Cd4B6O13 (I-43m)
functional: HSE06 hybrid DFT
calculated least direct gap: 4.35 eV
calculated band gap with spin-orbit coupling: 4.23 eV

CuCoBr4 (P2/m)
functional: HSE06 hybrid DFT
calculated least direct gap: 1.69 eV